At the HSE06 hybrid DFT level, the point defect Ag_Ga in AsGa (charge -1, spin 1/2, about C1 symmetry, nucleus: As with 3 Ga at 2.40 to 2.44 Å and 1 Ag at 2.51 Å, 4.06 Å from the atom with the most spin) (remark: sensitive to the k-mesh; the isotropic part lacks core polarization; in a test radical the isotropic part was over 25% off the all-electron value) shows a ⁷⁵As isotropic hyperfine coupling constant a_iso of 54.1 MHz and a ⁷⁵As dipolar hyperfine coupling A_dip (A∥ = A_iso + 2A_dip) of 34.3 MHz.